At the CCSD(T)//ωB97X-D3(BJ) level, bond scission in a free Ti(OH)4 molecule to form Ti(OH)3 and OH (remark: not checked against measurements) shows an energy required to break the bond at T = 0 K of 4.58 eV.
According to r2SCAN-D4//ωB97X-D3(BJ), the gas-phase dissociation EtPO3H2 → CH3CH2P(O)OH + OH (parent molecule: ethylphosphonic acid) (remark: not checked against measurements) has an energy required to break the bond at T = 0 K of 4.85 eV.
At the r2SCAN-D4//ωB97X-D3(BJ) level, the gas-phase dissociation Ir(EtCp)(C2H4) → Ir(EtCp) + C2H4 (remark: not checked against measurements) shows an energy required to break the bond at T = 0 K of 3.04 eV.
According to ωB97M-V//ωB97X-D3(BJ), the removal of one sulfur atom from an isolated MoSCl molecule to leave MoCl (remark: not checked against measurements) has an energy required to break the bond at T = 0 K of 4.25 eV.
At the B2GP-PLYP-D3(BJ)//ωB97X-D3(BJ) level, the gas-phase dissociation SnMe3(NMe2) → SnMe3 + NMe2 (remark: not checked against measurements) shows an energy required to break the bond at T = 0 K of 2.75 eV.
According to PBE0-D3(BJ)//ωB97X-D3(BJ), the gas-phase dissociation AlMe2(NMe3) → AlMe2 + NMe3 (remark: not checked against measurements) has an energy required to break the bond at T = 0 K of 0.99 eV.
According to CCSD(T)//ωB97X-D3(BJ), the removal of one bromine atom from an isolated SiBrI3 molecule to leave SiI3 (remark: not checked against measurements) has an energy required to break the bond at T = 0 K of 3.53 eV.
According to B2GP-PLYP-D3(BJ)//ωB97X-D3(BJ), the gas-phase dissociation WO2(OMe) → WO(OMe) + O (remark: not checked against measurements) has an energy required to break the bond at T = 0 K of 7.42 eV.
According to CCSD(T)//ωB97X-D3(BJ), the gas-phase dissociation TaEtCl2 → TaCl2 + C2H5 (remark: not checked against measurements; a ground state's spin is unsure) has an energy required to break the bond at T = 0 K of 2.82 eV.
According to CCSD(T)//ωB97X-D3(BJ), the gas-phase dissociation SnF4 → SnF3 + F (remark: not checked against measurements) has an energy required to break the bond at T = 0 K of 4.68 eV.
At the ωB97M-V//ωB97X-D3(BJ) level, the removal of one fluorine atom from an isolated CHF2CF2CH2F molecule to leave CHF2CFCH2F (parent molecule: 1,1,2,2,3-pentafluoropropane) (remark: not checked against measurements) shows an energy required to break the bond at T = 0 K of 5.04 eV.
At the CCSD(T)//ωB97X-D3(BJ) level, the gas-phase dissociation Ta(O)Me → TaMe + O (remark: not checked against measurements) shows an energy required to break the bond at T = 0 K of 8.03 eV.
According to ωB97M-V//ωB97X-D3(BJ), the gas-phase dissociation SnH2(NCMe) → SnH(NCMe) + H (NCMe: acetonitrile) (remark: not checked against measurements) has an energy required to break the bond at T = 0 K of 2.72 eV.
According to ωB97M-V//ωB97X-D3(BJ), the removal of one chlorine atom from an isolated AlCl(NiPr2) molecule to leave Al(NiPr2) (remark: not checked against measurements) has an energy required to break the bond at T = 0 K of 3.19 eV.
According to PBE0-D3(BJ)//ωB97X-D3(BJ), the gas-phase dissociation SnMe(vinyl) → Sn(vinyl) + CH3 (remark: not checked against measurements) has an energy required to break the bond at T = 0 K of 2.32 eV.
At the CCSD(T)//ωB97X-D3(BJ) level, the removal of one oxygen atom from an isolated WOF molecule to leave WF (remark: not checked against measurements) shows an energy required to break the bond at T = 0 K of 7.80 eV.